Simulation summary

DFT-r2SCAN gives SnMg2O3 (space group P2/m, no. 10) an optical transition energy (median) of 2.568 eV.
r2SCAN+D3(BJ) predicts that CS2 (space group Cmce, no. 64) has an optical transition energy (median) of 4.366 eV.
DFT-PBEsol gives Ag2CaSiS4 (space group Pmn21) (+1.5% biaxial strain in the (001) plane) an optical transition energy (median) of 5.502 eV, a strain energy of 2.228 meV atom⁻¹ and a ⟨σ∥⟩ (tension positive) of 1.107 GPa.
mBEEF predicts that Fr3NaBrCl3 (space group Amm2) has an optical transition energy (median) of 10.98 eV.
SCAN+rVV10 predicts that Ti2K2O5 (space group C2/m, no. 12) has an optical transition energy (median) of 7.878 eV.
rev-vdW-DF2 predicts that PtN2O2 (space group R-3m, no. 166) (+2.4% strain along the [1-100] axis, no transverse cell relaxation) has an optical transition energy (median) of 4.381 eV, a strain energy of 4.208 meV atom⁻¹ and a uniaxial stress σ (positive in tension) of 4.550 GPa.
DFT-r2SCAN gives SnInO3 (space group P-31m, no. 162) an optical transition energy (median) of 6.623 eV.
DFT (LDA) gives As4Se2S3 (space group C2/c) (-3.6% uniaxial strain along [100]) an optical transition energy (median) of 3.185 eV.
DFT-PBEsol predicts that Rb2NaCoH6 (space group P-3m1) (+3.6% shear strain between [0001] and [1-100]) has an optical transition energy (median) of 5.806 eV, a strain energy of 0.309 meV atom⁻¹ and a shear stress of 0.163 GPa.
MVS predicts that Bi2MgO6 (space group C2/m, no. 12) has an optical transition energy (median) of 5.703 eV.
SCAN predicts that Ta2Bi2BaO9 (space group I4/mmm, no. 139) has an optical transition energy (median) of 6.692 eV.
Hartree-Fock predicts that β-MoSi2 (space group P6222) (-0.5% uniaxial strain along [11-20]) has an optical transition energy (median) of 9.847 eV.
rev-vdW-DF2 gives BiInSb2S3Te3 (space group Pm, no. 6) an optical transition energy (median) of 1.877 eV.
DFT-r2SCAN gives ZnPbMg2Te4 (space group Pm, no. 6) (+1% uniaxial strain parallel to [100]) an optical transition energy (median) of 4.378 eV, a strain energy of 0.322 meV atom⁻¹ and a uniaxial stress σ (positive in tension) of 0.317 GPa.
DFT-PBEsol gives RhAuO2 (space group R-3m, no. 166) (+3.6% [1-100]/[0001] shear strain) an optical transition energy (median) of 2.657 eV, a strain energy of 1.656 meV atom⁻¹ and a shear stress of 1.184 GPa.
TASK gives HgPb2O2Cl2 (space group C2/m, no. 12) (+2.4% biaxial strain parallel to (010)) an optical transition energy (median) of 8.022 eV.
TM gives SbGaCl6 (space group C2) an optical transition energy (median) of 6.335 eV.
DFT-r2SCAN gives TaLaMg2O6 (space group R-3, no. 148) (at a pressure of 5 GPa) an optical transition energy (median) of 9.065 eV.
DFT-r2SCAN gives zinc-blende MgTe (-4.5% strain along the [111] axis, no transverse cell relaxation) an optical transition energy (median) of 5.648 eV, a strain energy of 13.90 meV atom⁻¹ and a uniaxial stress σ (positive in tension) of -2.961 GPa.
rSCAN gives YbBO3 (space group R-3c, no. 167) (remark: 4f levels left out) an optical transition energy (median) of 11.89 eV.
r2SCAN0 predicts that SrVSbO6 (space group P-1) (P-1 order with 67% unlike pairs) has an optical transition energy (median) of 9.212 eV.
BEEF-vdW predicts that SrB2PtO6 (space group R-3, no. 148) has an optical transition energy (median) of 5.253 eV.
rev-vdW-DF2 gives HfAg2Br5I (space group I4mm, no. 107) an optical transition energy (median) of 5.923 eV.
DFT-PBEsol predicts that In2Al3CuSe8 (space group P-4, no. 81) has an optical transition energy (median) of 4.590 eV.